First-principles data

Compound  System  Functional  Remark  Cl-Cl distance at the transition state (a bond that the reaction breaks) [Å]  Lower bound on the transition state's imaginary frequency [cm-1]
Si0.5Ge0.5(100)-(2×1), with one H on each dimer atom  etch step Cl2(g) → Cl (on a further Ge) + Cl (on a further Si), with the surface's Si-Ge parted (the first reaction of Cl2 near the Si-Ge dimer bond of (*Ge)2(*GeH)SiH), near the site: one Ge atom starts bonded to H at 1.54, Si at 2.40, Si at 2.41, Si at 2.44 Å, 1.22 nm² cell  r2SCAN+rVV10  one random arrangement of the alloy  2.26  119